r2SCAN+rVV10 run on Y3SbSe2 in P-3m1 finished: interband part of Im ε(ω) at a photon energy of 0.5 eV = 52, interband part of Im ε(ω) at a photon energy of 0.75 eV = 15, interband part of Im ε(ω) at a photon energy of 1 eV = 6.5, interband part of Im ε(ω) at a photon energy of 1.25 eV = 4.3, interband part of Im ε(ω) at a photon energy of 1.5 eV = 3.6, interband part of Im ε(ω) at a photon energy of 2 eV = 4.9
r2SCAN run on Y2MnAuC in P4/mmm finished: interband part of Im ε(ω) at a photon energy of 3 eV = 8.9, interband part of Im ε(ω) at a photon energy of 5 eV = 6.2
r2SCAN run on Sr5Mg4Ga in P4/mmm finished: interband part of Im ε(ω) at a photon energy of 3 eV = 5.2, interband part of Im ε(ω) at a photon energy of 5 eV = 1.8
r2SCAN run on SrAg4As2 in P4_2/mnm finished: interband part of Im ε(ω) at a photon energy of 0.5 eV = 5.7, interband part of Im ε(ω) at a photon energy of 0.75 eV = 6.0, interband part of Im ε(ω) at a photon energy of 1 eV = 8.6, interband part of Im ε(ω) at a photon energy of 1.25 eV = 14, interband part of Im ε(ω) at a photon energy of 1.5 eV = 14, interband part of Im ε(ω) at a photon energy of 2 eV = 18
r2SCAN run on Sc4Pt2Ag in R-3m finished: interband part of Im ε(ω) at a photon energy of 3 eV = 7.1, interband part of Im ε(ω) at a photon energy of 5 eV = 7.7
r2SCAN run on Sr4AuN in I4_1/a finished: interband part of Im ε(ω) at a photon energy of 0.5 eV = 33, interband part of Im ε(ω) at a photon energy of 0.75 eV = 29, interband part of Im ε(ω) at a photon energy of 1 eV = 23, interband part of Im ε(ω) at a photon energy of 1.25 eV = 8.6, interband part of Im ε(ω) at a photon energy of 1.5 eV = 7.1, interband part of Im ε(ω) at a photon energy of 2 eV = 5.7
r2SCAN run on La3Ir3Sb4 in I-43d finished: interband part of Im ε(ω) at a photon energy of 3 eV = 12, interband part of Im ε(ω) at a photon energy of 5 eV = 11
r2SCAN run on Zr3AgN in Pm-3m finished: interband part of Im ε(ω) at a photon energy of 0.5 eV = 3.1, interband part of Im ε(ω) at a photon energy of 0.75 eV = 23, interband part of Im ε(ω) at a photon energy of 1 eV = 24, interband part of Im ε(ω) at a photon energy of 1.25 eV = 22, interband part of Im ε(ω) at a photon energy of 1.5 eV = 21, interband part of Im ε(ω) at a photon energy of 2 eV = 17
r2SCAN+rVV10 run on ordered CoSe0.5S1.5 in P-3m1 finished: interband part of Im ε(ω) at a photon energy of 0.5 eV = 36, interband part of Im ε(ω) at a photon energy of 0.75 eV = 29, interband part of Im ε(ω) at a photon energy of 1 eV = 30, interband part of Im ε(ω) at a photon energy of 1.25 eV = 19, interband part of Im ε(ω) at a photon energy of 1.5 eV = 15, interband part of Im ε(ω) at a photon energy of 2 eV = 17
r2SCAN run on Ba3Au2Ge2 in Immm finished: interband part of Im ε(ω) at a photon energy of 3 eV = 9.6, interband part of Im ε(ω) at a photon energy of 5 eV = 6.0
r2SCAN run on IrZnB in P2_1/m finished: interband part of Im ε(ω) at a photon energy of 0.5 eV = 9.5, interband part of Im ε(ω) at a photon energy of 0.75 eV = 8.9, interband part of Im ε(ω) at a photon energy of 1 eV = 11, interband part of Im ε(ω) at a photon energy of 1.25 eV = 12, interband part of Im ε(ω) at a photon energy of 1.5 eV = 15, interband part of Im ε(ω) at a photon energy of 2 eV = 19
r2SCAN run on Mg2Pt3Zn4 in C2/m finished: interband part of Im ε(ω) at a photon energy of 3 eV = 12, interband part of Im ε(ω) at a photon energy of 5 eV = 6.7
r2SCAN run on Ni3RhSe4 in P-43m finished: interband part of Im ε(ω) at a photon energy of 0.5 eV = 60, interband part of Im ε(ω) at a photon energy of 0.75 eV = 54, interband part of Im ε(ω) at a photon energy of 1 eV = 42, interband part of Im ε(ω) at a photon energy of 1.25 eV = 28, interband part of Im ε(ω) at a photon energy of 1.5 eV = 26, interband part of Im ε(ω) at a photon energy of 2 eV = 12
r2SCAN run on ordered In0.2Ga0.6Al0.2 in C2/m finished: interband part of Im ε(ω) at a photon energy of 0.5 eV = 190, interband part of Im ε(ω) at a photon energy of 0.75 eV = 144, interband part of Im ε(ω) at a photon energy of 1 eV = 95, interband part of Im ε(ω) at a photon energy of 1.25 eV = 69, interband part of Im ε(ω) at a photon energy of 1.5 eV = 48, interband part of Im ε(ω) at a photon energy of 2 eV = 29
r2SCAN+rVV10 run on BaAg2SnTe4 in I222 finished: interband part of Im ε(ω) at a photon energy of 3 eV = 7.4, interband part of Im ε(ω) at a photon energy of 5 eV = 10
r2SCAN run on ordered Ba0.75Sr0.25Zn2 in P3m1 finished: interband part of Im ε(ω) at a photon energy of 0.5 eV = 62, interband part of Im ε(ω) at a photon energy of 0.75 eV = 46, interband part of Im ε(ω) at a photon energy of 1 eV = 46, interband part of Im ε(ω) at a photon energy of 1.25 eV = 35, interband part of Im ε(ω) at a photon energy of 1.5 eV = 23, interband part of Im ε(ω) at a photon energy of 2 eV = 20